Task: estimate the r²SCAN result for a Ga atom (with a share of the trapped electrons; neighbours O at 1.84, 1.87 and 1.99 Å; nearest metal Ga at 2.57 Å; 1.45 Å from the defect) at an O vacancy (charge 0; the missing O was bonded to 2 Ga and 1 Zn; nearest metals Ga at 1.4 Å, Ga at 1.6 Å, Zn at 2.2 Å, Ga at 3.3 Å and In at 3.3 Å) in a-InGaZnO4 at a low density of 5.24 g/cm³ (remark: such values missed their lab check; a learned potential made the glass).
Answer: quadrupole coupling C_Q of ⁷¹Ga 20.8 MHz and field-gradient asymmetry η 0.48